dissociation HCOOH* → COOH* + H* on the Mo(110) surface precovered with 1.1 toluene molecules per nm², 1.75 nm² cell; optB88-vdW//rev-vdW-DF2 (remark: the same calculation in rev-vdW-DF2 missed its lab check on clean surfaces' barriers; the barrier may be too high, as the path starts above the reactants' lowest state; any barrier to entering the layer is left out); energy of the transition state relative to the gas-phase reactant -1.28 eV
CH3CH(CH3)OH* → CH3CH(CH3)O* + H* on Rh(111) precovered with 9.9 F/nm², 1.01 nm² cell; optB88-vdW//rev-vdW-DF2 (remark: the same calculation in rev-vdW-DF2 missed its lab check on clean surfaces' barriers; any barrier to entering the layer is left out); energy of the transition state relative to the gas-phase reactant 0.08 eV
the reaction NH3* → NH2* + H* on Ru(10-15) precovered with 1.8 (Cp) per nm², 1.69 nm² cell; RPBE//rev-vdW-DF2 (remark: any barrier to entering the layer is left out); energy of the transition state relative to the gas-phase reactant 0.60 eV
the reaction Ir(CH2CHCHCH2)(Cp)* → Ir(CH2CHCCH2)(Cp)* + H* on Ir(211) precovered with 7.7 NH per nm², 1.82 nm² cell; rev-vdW-DF2 (remark: this method missed its lab check on clean surfaces' barriers; the barrier may be too high, as the path starts above the reactants' lowest state; any barrier to entering the layer is left out); energy of the transition state relative to the gas-phase reactant -0.92 eV
reaction AlH3(N(CH3)3)* → AlH2(N(CH3)3)* + H* on Al/Ir-terminated IrAl(110) precovered with 9.8 F per nm², 1.02 nm² cell; rev-vdW-DF2 (remark: this method missed its lab check on clean surfaces' barriers; the layer has a lower arrangement that the search missed; the surface itself rearranges; counts from the reactant's rearranged layer; the top may be too high, as its layer is in a higher form than the reactant's; the search may have missed a lower arrangement of the layer; may include a further rebuilding of the surface); energy of the transition state relative to the gas-phase reactant -4.52 eV
cleavage of SiH2Cl2* into SiH2Cl* + Cl* on a NiSi2(111) slab terminated by Si and pre-covered by 7.8 CO per nm², 1.15 nm² cell; rev-vdW-DF2 (remark: this method missed its lab check on clean surfaces' barriers; the layer has a lower arrangement that the search missed; counts from the reactant's rearranged layer; the top may be too high, as its layer is in a higher form than the reactant's; the layer is metastable); energy of the transition state relative to the gas-phase reactant 0.33 eV; energy of the transition state less that on the clean surface, both relative to the gas 0.11 eV
Mo(CO)6* splitting into Mo(CO)5* and CO* on the (112) facet of tetragonal MoSi2, Si-terminated, with 3.6 N(CH3)2 per nm² preadsorbed, 1.65 nm² cell; RPBE//rev-vdW-DF2; energy of the transition state relative to the gas-phase reactant 4.62 eV
reaction Ni(EtCp)2* → Ni(cyclo[C(CHCH3)CHCHCHCH])(EtCp)* + H* on Ni/Si-terminated NiSi(111) precovered with 3.9 CH3 per nm², 1.54 nm² cell; optB88-vdW//rev-vdW-DF2 (remark: the same calculation in rev-vdW-DF2 missed its lab check on clean surfaces' barriers; any barrier to entering the layer is left out); energy of the transition state relative to the gas-phase reactant -0.76 eV
dissociation of adsorbed Al(CH3)2Cl into adsorbed Al(CH3)2 and Cl on CH3-precovered Al/Ni-terminated NiAl(110) (7.5 CH3/nm²), 0.94 nm² cell; r2SCAN+rVV10//rev-vdW-DF2 (remark: the same calculation in rev-vdW-DF2 missed its lab check on clean surfaces' barriers; the layer has a lower arrangement that the search missed; the barrier may be far too high, as the path may not begin at the reactant's lowest pose; the layer rearranges into a higher form than its reference, and a lower one may exist; any barrier to entering the layer is left out); energy of the transition state relative to the gas-phase reactant 0.19 eV
the reaction MoF5* → MoF4* + F* on Si-terminated Mo3Si(110) precovered with 7.4 Cl per nm², 1.35 nm² cell; r2SCAN+rVV10//rev-vdW-DF2 (remark: the same calculation in rev-vdW-DF2 missed its lab check on clean surfaces' barriers; the saddle has no imaginary mode on a rigid slab; the layer rearranges into a higher form than its reference, and a lower one may exist; any barrier to entering the layer is left out); energy of the transition state relative to the gas-phase reactant -0.90 eV
dissociation of adsorbed Si3H8 into adsorbed SiH3SiHSiH3 and H on Cl-covered, Si-terminated tetragonal WSi2(112) (8.0 Cl nm⁻²), 1.24 nm² cell; RPBE//rev-vdW-DF2 (remark: the layer has a lower arrangement that the search missed; the surface itself rearranges; counts from the reactant's rearranged layer; the top may be too high, as its layer is in a higher form than the reactant's; may include a further rebuilding of the surface); energy of the transition state relative to the gas-phase reactant 2.66 eV; energy of the transition state less that on the clean surface, both relative to the gas 1.96 eV
surface step Si2Cl6* → SiCl2SiCl3* + Cl* on the Ni termination of δ-Ni2Si(100) (cell axes b < a < c) covered beforehand with 3.8 CO per nm², 1.05 nm² cell; r2SCAN+rVV10//rev-vdW-DF2 (remark: the same calculation in rev-vdW-DF2 missed its lab check on clean surfaces' barriers; the layer rearranges into a higher form than its reference, and a lower one may exist; any barrier to entering the layer is left out; DFT didn't follow the whole path); energy of the transition state relative to the gas-phase reactant -0.28 eV